First-principles data

[GGA-PBEsol] Sn3Ge3Pb4 [R3m]: formation energy from the elements = 0.22 eV atom⁻¹
[r²SCAN] YScInN3 [P3m1], -2.25% biaxial strain in the (10-10) plane: volume = 12.5 Å3/atom